Calculated properties

Formula & Case & Functional & Remark & ¹¹⁵In NMR quadrupolar coupling parameter C_Q [MHz] \\
\hline
amorphous In-Ga oxide (In:Ga = 2:1) & In atom (bonded to 5 O; to 6 O without the defect; 2.54 Å from the defect) at an O vacancy holding one H (charge +1; as H on metal; the missing O was bonded to 4 In; nearest metals In at 2.1 Å, In at 2.1 Å, In at 2.4 Å, In at 2.5 Å and Ga at 3.4 Å) & LAK on r²SCAN geometries & such values missed their lab check, which had only other elements; a learned potential made the glass & 317 \\